compound  symmetry  theory  remark  result
Zr-Ta-W compound ZrTa2W  P4/mmm, tetragonal  r²SCAN  -  interband contribution to ε2 at 0.5 eV 75; interband contribution to ε2 at 0.75 eV 47; interband contribution to ε2 at 1 eV 25; interband contribution to ε2 at 1.25 eV 21; interband contribution to ε2 at 1.5 eV 24; interband contribution to ε2 at 2 eV 22
CsRbIn2I6  R3  r²SCAN+rVV10  -  In 5p PDOS per atom integrated over occupied states 1.5; I 5p PDOS per atom integrated over occupied states 5.4; centroid of the occupied I 5p PDOS (E_VBM = 0) -2.40 eV
Sc2Zr2SbAs  I4mm, tetragonal  r²SCAN  -  ΔEf -0.93 eV atom⁻¹
rubidium tin vanadium bromide (RbSn2VBr8)  P-1, triclinic  r²SCAN+U+rVV10  -  Curie transition temperature 2.1 K; T_MFA 3.0 K; Weiss temperature 3.0 K; magnon energy bandwidth 1.6 meV; spin-wave exchange stiffness D 6.3 meV Å²; exchange constant A 0.01 pJ/m
CoFe3V2(PO4)6  P1, triclinic  r²SCAN+U  -  Co 3d PDOS per atom integrated over occupied states 6.7; centroid of the occupied Co 3d PDOS (E_VBM = 0) -5.03 eV; Fe 3d PDOS per atom integrated over occupied states 5.6; centroid of the occupied Fe 3d PDOS (E_VBM = 0) -5.94 eV; V 3d PDOS per atom integrated over occupied states 3.0; centroid of the occupied V 3d PDOS (E_VBM = 0) -1.86 eV
MgMo2Ir3  P4/mmm  r²SCAN  -  shear modulus 138 GPa; E 347 GPa; Poisson ratio 0.26; crystallographic density Dx 14.8 g/cm³; bulk modulus 237 GPa; universal anisotropy factor AU 0.64
niobium rhodium phosphide (NbRhP2)  Pnma, orthorhombic  r²SCAN  -  orbital-resolved DOS at EF for Nb 4d (eV⁻¹ per Nb atom) 0.58; orbital-resolved DOS at EF for Rh 4d (eV⁻¹ per Rh atom) 0.42; orbital-resolved DOS at EF for P 3p (eV⁻¹ per P atom) 0.18
C17H10BrNO3  P-1  r²SCAN+rVV10  -  splitting of the top two valence bands 0.05 eV
lithium holmium bismuth sulfide (Li3HoBi2S6)  C2/m, monoclinic  r²SCAN shifted to the HSE06 gap  -  index of refraction at 589 nm for light polarized perpendicular to the ab-plane 2.91; index of refraction for a-polarized light (589 nm) 3.11; refractive index at 589 nm for light polarized along b 3.11
Na3Ca3IO8  R-3m, rhombohedral  r²SCAN  -  electron density-of-states effective mass 0.55 mₑ; electron effective density of states (Nc) at 300 K 1e+19 cm⁻³; spacing of the two lowest CBs 3.95 eV; effective mass of holes 3.8 mₑ; hole DOS mass mdh 6.6 mₑ; effective density of states in the valence band at 300 K 4.2e+20 cm⁻³
thallium neodymium selenide (TlNdSe2)  R-3m, rhombohedral  GW (G₀W₀@r²SCAN)  4f levels left out  computed lowest direct bandgap 3.19 eV; Z factor at the valence band edge 0.79; Z factor at the conduction band edge 0.79; computed band gap with SOC 2.24 eV; computed minimum direct band gap with spin-orbit coupling 3.03 eV
titanium iron nitride (Ti4FeN2)  Cmcm, orthorhombic  r²SCAN  -  bare conduction-electron plasma energy Ep 3.02 eV; unscreened plasma energy (minimum over polarisation directions) 2.55 eV; energy of the lowest-lying plasmon 12.95 eV; solar energy absorption of an opaque layer 45 %; visible light transmittance of a 10 nm film 21 %; width of the energy range where the principal components of Re ε differ in sign 0.00 eV
Ba2Ni4Ga3Si  P-4m2  r²SCAN  -  Ba 5p PDOS per atom integrated over occupied states 5.9; normalized first moment of the occupied Ba 5p projected density of states about EF -13.32 eV; Ni 3d PDOS per atom integrated over occupied states 8.9; normalized first moment of the occupied Ni 3d projected density of states about EF -1.76 eV; Ga 4s PDOS per atom integrated over occupied states 1.5; normalized first moment of the occupied Ga 4s projected density of states about EF -6.33 eV
scandium protactinium sulfide (ScPaS4)  C2/m, monoclinic  r²SCAN+rVV10  -  hole effective mass at 7° from the normal to the ab plane 0.52 mₑ; b-axis hole effective mass 0.96 mₑ; mh at 7° to [100] 3.7 mₑ
C40H32N2O2  C2  r²SCAN + spin-orbit coupling  -  valence-band spin-splitting energy 0.00 meV; energy separation of the spin-split conduction bands 0.00 meV
Ti-Mn-Bi compound Ti6MnBi2  P-62m, hexagonal  r²SCAN  -  incompressibility 98 GPa